Task: estimate the HSE06 (relaxed in HSE06) + transition-state theory with r2SCAN prefactors result for interstitial H in non-crystalline In-Zn oxide of metal ratio In:Zn = 2:1 (mean over samples) (remark: a learned potential made the glass; the activation energy is too high, to judge by measurements).
Answer: log₁₀(D / cm² s⁻¹) in charge state +1 at 100 °C -18.2, log₁₀(D / cm² s⁻¹) in charge state +1 at 200 °C -14.7 and log₁₀(D / cm² s⁻¹) in charge state +1 at 300 °C -12.3